DFT results

compound & space group & system & functional & result \\
\hline
Mn2FeAs & F-43m & +3% biaxial strain in the (110) plane & PBEsol+DMFT & largest lasting moment of a d shell in the paramagnet 2.851 μB; largest instantaneous moment of a d shell 3.141 μB \\
Ni3Ag6InSb & Cm & -1% uniaxial strain along [010] & PBEsol+DMFT & largest lasting moment of a d shell in the paramagnet 0.261 μB; largest instantaneous moment of a d shell 0.978 μB; mass enhancement of the quasiparticles 1.628 \\
K$_2$PdHg$_2$Cl$_8$ & C2/m & - & PBEsol+DMFT & largest lasting moment of a d shell in the paramagnet 0.025 μB; largest instantaneous moment of a d shell 0.807 μB \\
Ti$_2$VPtN & P4/mmm & - & PBEsol+DMFT & largest lasting moment of a d shell in the paramagnet 0.705 μB; largest instantaneous moment of a d shell 1.970 μB; mass enhancement of the quasiparticles 1.575 \\
Sr2Ti2O5 & P4/mmm & - & PBEsol+DMFT & largest lasting moment of a d shell in the paramagnet 0.185 μB; largest instantaneous moment of a d shell 1.314 μB; mass enhancement of the quasiparticles 1.308 \\
Sr$_2$Mn$_4$GaSi$_3$ & Amm2 & - & PBEsol+DMFT & largest lasting moment of a d shell in the paramagnet 2.229 μB; largest instantaneous moment of a d shell 2.798 μB \\
Co$_3$CuNi$_2$ & P3m1 & - & PBEsol+DMFT & largest lasting moment of a d shell in the paramagnet 0.911 μB; largest instantaneous moment of a d shell 1.632 μB; mass enhancement of the quasiparticles 2.229 \\
MnZn$_{12}$ & Im$\bar{3}$ & - & PBEsol+DMFT & largest lasting moment of a d shell in the paramagnet 2.499 μB; largest instantaneous moment of a d shell 2.892 μB \\
Co$_7$Ni$_2$Cu & P3m1 & 12 GPa & PBEsol+DMFT & largest lasting moment of a d shell in the paramagnet 0.670 μB; largest instantaneous moment of a d shell 1.572 μB; mass enhancement of the quasiparticles 1.960 \\
VNbCN & C2/m & 9 GPa & PBEsol+DMFT & largest lasting moment of a d shell in the paramagnet 0.159 μB; largest instantaneous moment of a d shell 1.766 μB; mass enhancement of the quasiparticles 1.234 \\
Mo$_2$In$_2$C & P6$_3$/mmc & - & PBEsol+DMFT & largest lasting moment of a d shell in the paramagnet 0.096 μB; largest instantaneous moment of a d shell 1.747 μB; mass enhancement of the quasiparticles 1.095 \\
1T-VS$_2$ & - & - & PBEsol+DMFT & largest lasting moment of a d shell in the paramagnet 0.358 μB; largest instantaneous moment of a d shell 1.820 μB; mass enhancement of the quasiparticles 1.367 \\
SmCoGe & P4/nmm & - & PBEsol+DMFT & largest lasting moment of a d shell in the paramagnet 0.283 μB; largest instantaneous moment of a d shell 1.437 μB; mass enhancement of the quasiparticles 1.301 \\
Y$_2$PdZnO$_6$ & R$\bar{3}$ & - & PBEsol+DMFT & largest lasting moment of a d shell in the paramagnet 0.033 μB; largest instantaneous moment of a d shell 1.107 μB \\
stannite-type CuMn$_2$InSe$_4$ & I$\bar{4}$2m & uniaxial strain ε = -0.5% along [110] & PBEsol+DMFT & largest lasting moment of a d shell in the paramagnet 4.808 μB; largest instantaneous moment of a d shell 4.828 μB \\
NbMn$_2$O$_6$ & C2/m & - & PBEsol+DMFT & largest lasting moment of a d shell in the paramagnet 3.318 μB; largest instantaneous moment of a d shell 3.491 μB \\
Mn4Bi3 & C2/m & - & PBEsol+DMFT & largest lasting moment of a d shell in the paramagnet 3.439 μB; largest instantaneous moment of a d shell 3.592 μB \\
WPtNi$_2$Ge$_2$ & P4mm & - & PBEsol+DMFT & largest lasting moment of a d shell in the paramagnet 0.071 μB; largest instantaneous moment of a d shell 0.981 μB; mass enhancement of the quasiparticles 1.140 \\
CoPtGeSi & Pmc2$_1$ & +5.4% shear, axes [001] and [100] & PBEsol+DMFT & largest lasting moment of a d shell in the paramagnet 0.074 μB; largest instantaneous moment of a d shell 1.337 μB; mass enhancement of the quasiparticles 1.178 \\
KCdCrBr6 & P312 & +0.5% biaxial strain in the (0001) plane & PBEsol+DMFT & largest lasting moment of a d shell in the paramagnet 3.164 μB; largest instantaneous moment of a d shell 3.332 μB \\
CrB-type VB & - & uniaxial strain ε = -0.75% along [100] & PBEsol+DMFT & largest lasting moment of a d shell in the paramagnet 0.101 μB; largest instantaneous moment of a d shell 1.763 μB; mass enhancement of the quasiparticles 1.176 \\
V$_4$NO & I4$_1$md & using the Ti$_4$NO cell parameters & PBEsol+DMFT & largest lasting moment of a d shell in the paramagnet 0.422 μB; largest instantaneous moment of a d shell 1.953 μB; mass enhancement of the quasiparticles 1.539 \\
Ta$_2$CrSi$_2$C$_5$ & P3m1 & - & PBEsol+DMFT & largest lasting moment of a d shell in the paramagnet 1.804 μB; largest instantaneous moment of a d shell 2.436 μB \\
Zr2PdSi2 & Immm & - & PBEsol+DMFT & largest lasting moment of a d shell in the paramagnet 0.007 μB; largest instantaneous moment of a d shell 0.794 μB; mass enhancement of the quasiparticles 1.005 \\